First-principles data

- RaPo3 in P4/mbm: DFT-r2SCAN CBM effective mass 0.20 m0
- Mg3V2O8 in R-3m: TASK computed E_gap 4.17 eV [measured: Mg3V2O8 (Cmce): optical gap = 3.85 eV (fundamental absorption boundary, optical absorption)]
- AgCu2Zn3 in P4/mmm, (110) surface, 4.0 Å film: DFT-r2SCAN surface formation energy 1.22 J m⁻²
- Nb-W-Mo compound NbW4Mo in Amm2, (010) face, 6.3 Å thin film: DFT-HSE06 (remark: doubtful: it includes the strain energy of another functional's geometry) surface formation energy 4.12 J m⁻²
- tungsten chromium platinum nitride WCr2PtN in P4/mmm, C_i^× defect, 40-atom supercell, elemental reference states: DFT-PBEsol (remark: doubtful: the cells may be in different spin or electronic states, so their differences needn't come from the stated change) defect formation energy 0.40 eV
- Na-Ba-Hg-Bi compound NaBaHgBi in F-43m, Na_Hg^× defect, 32-atom supercell, elemental reference states: AM05 (remark: doubtful: it includes the strain energy of another functional's geometry) defect formation energy 0.65 eV
- tungsten titanium molybdenum telluride W2TiMoTe8 in Pmm2: HSEsol electronic density of states near the Fermi level (within about 0.4 eV) 0.296 states/eV per atom
- La2CuZn4Al3 in P-4m2, neutral Zn vacancy (site 3 of 3), 30-atom cell, from the pure elements: r²SCAN+SOC (remark: doubtful: it includes the strain energy of another functional's geometry) defect formation energy 1.42 eV
- cesium rubidium palladium sulfide CsRbPdS2 in Imm2, V_Pd^× defect, supercell size: 35 atoms: DFT-PBEsol total spin magnetic moment of the cell 2 Bohr magnetons, maximum local spin moment 0.299 Bohr magnetons
- Ir-Co-Ni compound IrCo7Ni2 in C2/m, (100) face, 18.7 Å thin film: DFT-r2SCAN work function φ 4.46 eV
- Ag-Al compound AgAl7 in P4/mmm: DFT-r2SCAN unit-cell parameter a 4.010 Å, length of lattice vector c 8.041 Å
- Ta2Pt in I4/mmm: OFR2 electronic density of states near the Fermi level (within about 0.2 eV) 0.970 states/eV per atom, mean carrier speed at the Fermi energy 3.881 10⁵ m/s
- Li2MgI4 in Cmmm, Br substituting for I (5-fold site), 1 in 16: DFT-r2SCAN computed largest gap near E_F 4.019 eV, computed electronic gap between occupied and empty levels 4.019 eV
- ZrPt3Se5Te3 in P3m1, V_Se^× defect (site 3 of 5), supercell size: 36 atoms: r²SCAN+rVV10 maximum atomic displacement in the host lattice 0.221 Å
- dimolybdenum carbide in R-3m, (11-20) face, 5.9 Å thin film: r²SCAN+SOC surface formation energy 3.28 J m⁻²
- Ga2Al2BAs5 in R3m: DFT-HSE06 computed minimum direct band gap 0.784 eV